Simulation summary

crystal	system	theory	remark	avg. Cl-Ni ICOHP (fcc hollow, added Cl bonded to 3 Ni) [eV]	mean Cl–Ni bond index ICOBI at the fcc adsorption site (added Cl coordinated by 3 Ni)
Ni(111) slab, initially bare, with Cl surface coverage of 4.8 atoms per square nanometre	surface unit cell of 0.62 nm²	r2SCAN+rVV10	from a provisional projection; its electronic state is in doubt	-1.55	0.22